Simulation summary

We ran r²SCAN on V₅CdRb₄O₁₅Cl (P4, No. 75) and found that its mean electron mass is 16.00 electron masses.
When CrYF₇ (P2₁/c, No. 14) is calculated with r2SCAN+U, the mean electron mass is 26.00 electron masses.
When LiZn(CO3)(OH) (Pmn21) is calculated with r²SCAN, the mean electron mass is 0.57 electron masses.
When C2H5O6P (P21/c) is calculated with r2SCAN+rVV10, the mean electron mass is 13.00 electron masses.
We ran r2SCAN+rVV10 on Zn₃Te₂Se (Cc, No. 9) and found that its mean electron mass is 0.12 electron masses.
When Ca2MoO4 (Pbca) is calculated with r2SCAN+U, the mean electron mass is 7.90 electron masses.
We ran r2SCAN+rVV10 on C₇H₈ClNOZn (P2₁2₁2₁, No. 19) and found that its mean electron mass is 3.90 electron masses.
When RuNa₂Cl₆ (P2₁/c, No. 14) is calculated with r²SCAN, the mean electron mass is 32.00 electron masses.